Relaxed structures from a DFT study of interstitial Cu at the Al core of the perfect 60° dislocation in AlAs (F-43m)

They can include metastable forms and reference structures, such as a clean host or a free molecule. Learned potentials proposed many of the starting structures, and made any amorphous part.

The defect in the dipole's cell (Al288As288Cu, charge -1), relaxed in r2SCAN:
577
Lattice="18.933 -19.7561 -0.9002 22.6942 19.7561 0.4501 0 0 16.0645" pbc="T T T"
As 24.786 -0.433 -0.267
As 23.019 -3.708 -0.019
Al 18.329 -2.875 -0.029
Al 25.327 -2.859 -0.016
As 20.879 -6.994 0.147
Al 23.188 -6.171 0.118
As 16.088 -3.749 0.069
As 30.376 -3.406 0.121
As 20.66 -16.87 0.212
Al 23.034 -16.036 0.208
As 23.2 -13.566 0.231
Al 25.561 -12.771 0.24
As 25.619 -10.277 0.212
Al 20.934 -9.457 0.213
Al 27.963 -9.436 0.244
As 27.976 -6.915 0.173
Al 16.263 -6.193 0.22
Al 30.316 -5.978 0.224
Al 16.119 -16.058 0.267
As 16.28 -13.602 0.332
Al 18.583 -12.752 0.265
As 18.628 -10.293 0.266
Al 14.063 -9.495 0.393
As 14.007 -7.066 0.399
Al 11.624 -3.013 0.428
Al 32.945 -2.747 0.427
As 11.119 -0.632 0.355
As 11.777 -10.309 0.521
Al 9.459 -6.378 0.631
As 33.704 -0.384 0.639
As 40.486 -0.436 0.606
Al 36.04 0.413 0.614
As 7.138 -7.059 0.742
As 9.45 -3.994 0.758
As 36.511 2.846 0.785
Al 5.166 -2.839 0.893
Al 34.476 7.033 0.91
Al 32.146 3.955 0.974
As 32.159 6.356 1.023
As 5.75 -0.425 1.085
Al 8.188 0.34 1.083
Al 1.224 0.449 1.053
As 8.853 2.759 1.132
Al 29.84 10.283 1.124
As 29.881 3.181 1.17
Al 11.356 3.463 1.246
As 11.329 6.012 1.226
Al 27.571 7.102 1.222
As 13.671 9.457 1.235
As 27.532 9.523 1.231
As 25.32 6.193 1.316
Al 13.66 6.936 1.293
As 20.68 9.447 1.333
Al 16.02 10.277 1.304
Al 22.988 10.291 1.309
As 16.089 12.762 1.302
As 23.046 12.75 1.335
Al 18.449 13.569 1.348
Al 25.35 13.616 1.299
As 16.247 2.843 1.424
Al 25.455 3.744 1.374
As 18.409 6.151 1.368
Al 20.719 6.983 1.364
As 18.659 16.033 1.404
As 25.536 16.07 1.376
Al 21.034 16.886 1.414
As 14.413 -0.528 1.523
Al 30.422 0.843 1.485
As 23.21 2.862 1.471
Al 18.558 3.684 1.456
Al 16.656 0.39 1.627
As 21.35 -0.439 1.717
As 28.312 -0.352 1.65
Al 23.613 0.423 1.706
As 19.516 -3.715 2.002
As 26.625 -3.647 2.029
Al 21.797 -2.877 1.96
Al 28.97 -2.744 2.05
As 24.403 -6.974 2.139
Al 19.701 -6.17 2.148
Al 14.915 -2.916 2.057
Al 19.541 -16.036 2.228
Al 22.047 -12.741 2.239
As 22.104 -10.272 2.222
Al 24.435 -9.452 2.211
As 17.42 -7.015 2.228
Al 26.731 -6.127 2.158
As 17.21 -16.902 2.265
As 19.718 -13.575 2.266
As 29.122 -10.322 2.268
Al 17.485 -9.466 2.28
As 31.482 -6.885 2.262
Al 15.18 -12.75 2.355
As 15.2 -10.309 2.387
Al 12.86 -6.27 2.424
Al 33.867 -6.137 2.406
As 12.738 -3.851 2.417
As 34.043 -3.661 2.453
Al 36.477 -2.867 2.517
Al 10.626 -9.541 2.552
As 10.601 -7.137 2.614
As 37.056 -0.448 2.64
Al 39.417 0.418 2.629
Al 32.664 0.66 2.64
Al 6.05 -6.214 2.773
Al 8.446 -3.105 2.804
Al 35.492 3.768 2.815
As 6.133 -3.779 2.878
As 33.207 3.043 2.935
As 35.583 6.199 2.897
As 9.014 -0.732 3.107
As 2.307 -0.405 3.053
Al 4.683 0.445 3.088
As 5.241 2.876 3.113
Al 7.674 3.631 3.137
Al 31.02 7.103 3.059
As 30.992 9.513 3.112
Al 28.776 3.914 3.199
As 7.785 6.124 3.154
As 28.724 6.328 3.213
Al 10.159 6.906 3.216
Al 12.507 10.339 3.223
As 12.66 2.731 3.285
As 14.881 6.13 3.322
Al 24.172 7.01 3.328
As 17.192 9.443 3.32
As 24.122 9.463 3.312
Al 19.522 10.269 3.339
Al 26.406 10.326 3.252
As 26.437 12.764 3.294
Al 13.129 0.265 3.431
As 26.603 2.915 3.387
Al 14.988 3.642 3.394
As 21.886 6.161 3.378
Al 17.213 6.966 3.363
As 19.593 12.736 3.353
Al 21.922 13.581 3.351
As 22.134 16.04 3.412
Al 24.47 16.922 3.396
As 19.764 2.859 3.488
Al 22.046 3.704 3.465
Al 27.099 0.512 3.641
As 17.879 -0.442 3.681
As 24.859 -0.421 3.732
Al 20.148 0.412 3.686
As 23.029 -3.7 3.996
Al 18.328 -2.874 3.988
Al 25.34 -2.857 3.996
Al 23.193 -6.165 4.133
As 16.088 -3.749 4.085
As 30.359 -3.422 4.139
As 20.662 -16.869 4.227
Al 23.035 -16.035 4.223
As 23.2 -13.565 4.246
As 25.619 -10.277 4.228
Al 20.937 -9.454 4.229
As 20.884 -6.99 4.163
As 27.973 -6.917 4.188
Al 16.263 -6.193 4.236
Al 30.311 -5.983 4.242
Al 16.121 -16.059 4.287
As 16.282 -13.601 4.349
Al 18.585 -12.751 4.282
Al 25.561 -12.771 4.255
As 18.631 -10.291 4.282
Al 27.962 -9.437 4.259
Al 14.063 -9.496 4.41
As 14.006 -7.067 4.416
Al 11.624 -3.013 4.444
Al 32.903 -2.752 4.444
As 11.119 -0.632 4.372
As 11.776 -10.313 4.539
Al 9.459 -6.38 4.647
As 40.509 -0.442 4.619
Al 35.961 0.428 4.64
As 33.557 -0.349 4.671
As 7.138 -7.061 4.758
As 9.45 -3.995 4.774
As 36.508 2.85 4.805
Al 5.164 -2.838 4.909
Al 34.479 7.028 4.927
Al 32.182 3.92 4.986
As 32.164 6.328 5.039
As 5.746 -0.424 5.102
Al 8.185 0.34 5.099
Al 1.236 0.449 5.068
As 8.851 2.759 5.148
Al 29.84 10.282 5.141
As 29.915 3.127 5.178
As 11.328 6.012 5.242
Al 27.578 7.087 5.234
As 27.535 9.512 5.244
Al 11.355 3.463 5.262
As 25.324 6.186 5.33
Al 13.659 6.935 5.309
As 20.678 9.448 5.349
As 13.671 9.456 5.251
Al 16.02 10.272 5.32
Al 22.985 10.293 5.325
As 16.092 12.755 5.317
Al 25.348 13.62 5.314
As 16.246 2.843 5.44
Al 25.464 3.737 5.398
As 18.407 6.153 5.384
Al 20.717 6.985 5.38
As 23.044 12.753 5.352
Al 18.451 13.565 5.363
As 18.664 16.028 5.419
As 25.534 16.073 5.392
Al 21.038 16.884 5.43
As 14.412 -0.528 5.539
As 23.218 2.859 5.484
Al 18.557 3.686 5.472
Al 16.654 0.39 5.643
As 21.369 -0.437 5.723
As 28.28 -0.367 5.713
Al 23.639 0.42 5.704
As 19.519 -3.713 6.017
As 26.626 -3.651 6.048
Al 21.8 -2.876 5.975
Al 30.27 0.908 6.046
Al 14.914 -2.916 6.074
Al 28.975 -2.759 6.085
Al 19.544 -16.035 6.244
As 22.105 -10.272 6.239
Al 24.435 -9.453 6.227
As 17.422 -7.014 6.244
As 24.402 -6.975 6.156
Al 19.703 -6.169 6.163
Al 26.731 -6.131 6.175
As 17.215 -16.901 6.282
As 19.72 -13.574 6.283
Al 22.048 -12.74 6.256
As 29.121 -10.322 6.284
Al 17.485 -9.465 6.296
As 31.481 -6.888 6.278
Al 15.181 -12.75 6.372
As 15.2 -10.309 6.403
Al 12.86 -6.271 6.441
Al 33.867 -6.143 6.415
As 12.738 -3.851 6.434
As 34.045 -3.668 6.45
Al 36.478 -2.87 6.528
Al 10.626 -9.542 6.568
As 10.601 -7.138 6.63
As 37.068 -0.451 6.617
Al 39.426 0.42 6.625
Al 6.05 -6.213 6.788
Al 8.447 -3.105 6.819
Al 32.674 0.668 6.769
Al 35.502 3.769 6.84
As 6.133 -3.778 6.893
As 35.583 6.199 6.918
As 33.214 3.047 6.977
As 9.015 -0.732 7.122
As 2.302 -0.404 7.076
Al 4.68 0.445 7.108
As 5.239 2.877 7.13
Al 31.025 7.095 7.072
As 30.993 9.507 7.126
Al 7.673 3.63 7.153
Al 28.796 3.898 7.224
As 7.784 6.123 7.17
As 28.731 6.313 7.225
Al 10.158 6.906 7.233
Al 12.507 10.337 7.24
As 12.66 2.731 7.301
As 14.88 6.131 7.339
Al 24.171 7.01 7.339
As 17.191 9.445 7.338
As 24.122 9.463 7.324
Al 26.404 10.33 7.258
As 26.436 12.767 7.305
Al 13.129 0.265 7.447
As 26.614 2.901 7.404
Al 14.987 3.643 7.41
As 21.887 6.159 7.391
Al 17.212 6.967 7.38
Al 19.521 10.27 7.357
As 19.591 12.737 7.372
Al 21.921 13.583 7.369
As 22.132 16.042 7.433
Al 24.468 16.923 7.414
As 19.767 2.858 7.501
Al 22.049 3.701 7.478
As 17.885 -0.441 7.692
Al 20.157 0.411 7.694
Al 27.059 0.481 7.686
As 24.825 -0.434 7.757
As 23.024 -3.706 8.012
Al 18.33 -2.874 8.003
Al 25.335 -2.866 8.015
Al 23.19 -6.17 8.149
As 16.089 -3.749 8.101
As 20.658 -16.87 8.246
Al 23.032 -16.036 8.241
As 25.618 -10.278 8.244
Al 20.936 -9.455 8.245
As 20.881 -6.992 8.179
As 27.973 -6.918 8.206
As 30.368 -3.424 8.164
Al 16.126 -16.058 8.306
As 23.199 -13.566 8.264
Al 18.586 -12.751 8.299
Al 25.56 -12.772 8.272
As 18.63 -10.292 8.299
Al 27.962 -9.438 8.276
Al 16.263 -6.193 8.252
Al 30.313 -5.985 8.259
As 16.284 -13.601 8.366
Al 14.062 -9.496 8.426
As 14.006 -7.067 8.432
As 11.119 -0.632 8.388
Al 11.624 -3.013 8.461
Al 32.927 -2.784 8.456
As 11.775 -10.314 8.555
As 40.479 -0.434 8.641
Al 36.048 0.411 8.649
Al 9.459 -6.379 8.663
As 33.707 -0.426 8.664
As 7.138 -7.059 8.773
As 9.45 -3.994 8.79
As 36.519 2.846 8.827
Al 5.166 -2.838 8.924
Al 34.473 7.027 8.946
Al 32.153 3.92 9.015
As 5.75 -0.425 9.117
Al 8.188 0.34 9.115
Al 1.22 0.449 9.087
As 32.158 6.329 9.06
As 8.852 2.759 9.164
As 29.897 3.108 9.226
Al 27.571 7.102 9.234
As 27.532 9.523 9.249
Al 29.841 10.283 9.153
Al 11.356 3.464 9.278
As 11.328 6.012 9.259
As 25.322 6.188 9.341
Al 13.66 6.936 9.326
As 13.67 9.457 9.268
Al 16.019 10.278 9.338
Al 22.987 10.291 9.339
As 16.086 12.764 9.337
Al 25.349 13.617 9.328
Al 25.468 3.739 9.408
As 18.408 6.151 9.399
Al 20.719 6.983 9.395
As 20.68 9.446 9.364
As 23.045 12.751 9.366
Al 18.447 13.57 9.381
As 18.656 16.035 9.438
As 25.536 16.07 9.407
Al 21.032 16.887 9.448
As 16.247 2.843 9.455
As 23.219 2.861 9.498
Al 18.557 3.684 9.486
As 14.414 -0.528 9.554
As 21.356 -0.44 9.741
As 28.267 -0.383 9.732
Al 16.657 0.39 9.656
Al 23.621 0.422 9.727
As 19.517 -3.715 10.033
Al 21.798 -2.878 9.991
As 26.617 -3.659 10.066
Al 14.915 -2.916 10.089
Al 28.962 -2.762 10.099
Al 30.293 0.852 10.09
Al 24.432 -9.456 10.244
As 24.398 -6.979 10.172
Al 19.701 -6.171 10.18
Al 26.726 -6.136 10.193
As 17.208 -16.903 10.306
Al 19.54 -16.037 10.264
As 19.717 -13.576 10.301
Al 22.046 -12.743 10.273
As 22.102 -10.274 10.256
As 29.121 -10.323 10.301
Al 17.483 -9.467 10.312
As 17.42 -7.016 10.26
As 31.48 -6.887 10.298
Al 15.176 -12.754 10.388
As 15.198 -10.312 10.42
Al 33.864 -6.137 10.442
As 12.738 -3.85 10.45
Al 12.861 -6.269 10.457
As 34.034 -3.66 10.492
Al 10.628 -9.539 10.585
As 10.602 -7.135 10.646
Al 36.47 -2.867 10.55
As 37.04 -0.448 10.683
Al 39.408 0.419 10.665
Al 32.718 0.631 10.657
Al 6.05 -6.213 10.803
Al 8.446 -3.104 10.835
As 6.133 -3.778 10.909
Al 35.485 3.761 10.855
As 35.578 6.193 10.932
As 33.198 3.024 10.986
As 9.015 -0.731 11.139
As 2.306 -0.407 11.085
Al 4.682 0.444 11.12
As 5.241 2.876 11.146
Al 31.02 7.108 11.088
As 30.994 9.519 11.142
Al 7.674 3.63 11.169
Al 28.788 3.97 11.222
As 7.784 6.123 11.186
As 28.714 6.372 11.235
Al 10.158 6.906 11.249
As 12.661 2.731 11.316
As 24.122 9.462 11.34
Al 12.506 10.338 11.258
Al 26.405 10.328 11.275
As 26.437 12.765 11.321
As 26.62 2.923 11.417
Al 14.988 3.642 11.426
As 14.881 6.13 11.355
As 21.887 6.16 11.407
Al 17.214 6.966 11.395
Al 24.173 7.009 11.354
As 17.192 9.444 11.352
Al 19.523 10.269 11.371
As 19.593 12.736 11.384
Al 21.922 13.581 11.382
As 22.134 16.04 11.444
Al 24.47 16.921 11.428
Al 13.131 0.265 11.462
As 19.765 2.858 11.516
Al 22.047 3.702 11.492
As 17.88 -0.443 11.709
Al 20.149 0.411 11.711
Al 27.039 0.5 11.665
As 24.812 -0.428 11.778
As 23.023 -3.705 12.029
Al 18.328 -2.876 12.019
Al 25.334 -2.861 12.033
As 16.088 -3.75 12.117
As 20.88 -6.993 12.195
As 27.97 -6.919 12.223
Al 23.189 -6.17 12.166
As 30.355 -3.421 12.177
As 20.664 -16.871 12.261
Al 16.11 -16.061 12.326
Al 23.036 -16.037 12.256
As 23.2 -13.567 12.279
Al 18.58 -12.754 12.316
Al 25.561 -12.772 12.288
As 18.627 -10.294 12.315
As 25.618 -10.279 12.26
Al 20.933 -9.457 12.262
Al 27.961 -9.439 12.292
Al 16.262 -6.195 12.269
Al 30.307 -5.983 12.277
As 16.276 -13.605 12.383
Al 14.061 -9.498 12.443
As 14.006 -7.068 12.448
As 11.12 -0.631 12.403
Al 11.624 -3.012 12.476
Al 32.898 -2.74 12.483
As 11.775 -10.316 12.572
As 40.506 -0.443 12.65
Al 9.459 -6.377 12.679
Al 35.942 0.427 12.691
As 7.138 -7.056 12.789
As 9.45 -3.993 12.806
As 33.519 -0.334 12.752
As 36.495 2.845 12.847
Al 5.165 -2.839 12.941
Al 30.286 0.838 12.861
Al 32.136 3.924 13.018
Al 34.472 7.025 12.962
As 5.747 -0.425 13.133
Al 8.186 0.34 13.131
Al 1.235 0.447 13.099
As 32.156 6.332 13.071
As 8.852 2.759 13.181
As 29.853 3.202 13.24
Al 29.839 10.287 13.17
Al 11.356 3.463 13.294
As 11.328 6.012 13.275
Al 13.66 6.935 13.342
Al 27.566 7.109 13.264
As 13.671 9.456 13.284
As 27.53 9.529 13.273
Al 25.35 13.616 13.346
Al 25.461 3.739 13.421
As 18.409 6.152 13.415
As 25.32 6.189 13.359
Al 20.72 6.983 13.411
As 20.68 9.447 13.38
Al 16.02 10.273 13.353
Al 22.988 10.292 13.356
As 16.092 12.757 13.351
As 23.045 12.751 13.383
Al 18.451 13.565 13.395
As 18.663 16.027 13.449
As 25.535 16.07 13.424
As 16.247 2.843 13.471
As 23.212 2.863 13.514
Al 18.558 3.685 13.503
Al 21.037 16.882 13.462
As 14.413 -0.528 13.571
Al 16.657 0.39 13.674
Al 23.609 0.424 13.748
As 21.348 -0.441 13.757
As 28.187 -0.377 13.759
As 19.515 -3.717 14.05
Al 21.795 -2.879 14.008
As 26.613 -3.661 14.086
Al 14.915 -2.916 14.105
Al 28.952 -2.753 14.105
As 24.397 -6.98 14.189
Al 19.699 -6.174 14.196
Al 26.724 -6.136 14.21
As 17.214 -16.904 14.313
Al 19.543 -16.036 14.275
As 19.719 -13.576 14.315
Al 22.047 -12.743 14.288
As 22.102 -10.275 14.271
As 29.122 -10.322 14.317
Al 17.478 -9.473 14.328
Al 24.432 -9.456 14.259
As 17.417 -7.021 14.276
As 31.483 -6.886 14.31
Al 15.162 -12.766 14.404
As 15.192 -10.322 14.435
Al 33.868 -6.136 14.45
Al 12.86 -6.27 14.473
As 12.738 -3.85 14.466
As 34.045 -3.661 14.485
Al 10.625 -9.54 14.6
Al 36.479 -2.869 14.559
As 10.601 -7.135 14.662
As 37.071 -0.453 14.652
Al 39.425 0.417 14.657
Al 6.05 -6.213 14.821
As 6.133 -3.778 14.926
Al 8.447 -3.105 14.852
Al 32.456 0.629 14.859
Al 35.441 3.729 14.873
As 35.561 6.169 14.949
As 33.136 3.001 15.004
As 2.304 -0.406 15.107
Al 4.681 0.444 15.139
Al 31.011 7.104 15.1
As 9.016 -0.732 15.154
Cu 30.086 0.142 15.179
As 5.241 2.876 15.163
Al 7.674 3.63 15.186
As 7.785 6.123 15.202
As 30.99 9.515 15.156
As 12.661 2.731 15.333
Al 28.756 3.942 15.262
As 28.708 6.352 15.26
Al 10.159 6.906 15.265
Al 12.507 10.339 15.273
Al 26.406 10.329 15.298
As 26.437 12.766 15.341
As 26.592 2.912 15.438
Al 14.988 3.642 15.442
As 14.882 6.13 15.371
As 21.887 6.161 15.425
Al 17.214 6.966 15.412
Al 24.172 7.01 15.373
As 17.193 9.444 15.37
As 24.123 9.463 15.358
Al 19.523 10.269 15.389
As 19.593 12.736 15.403
Al 21.923 13.581 15.4
Al 24.47 16.92 15.446
Al 13.13 0.265 15.479
As 19.765 2.859 15.534
Al 22.047 3.703 15.511
As 22.133 16.04 15.463
As 17.881 -0.442 15.728
Al 20.151 0.412 15.732
Al 27.009 0.492 15.718
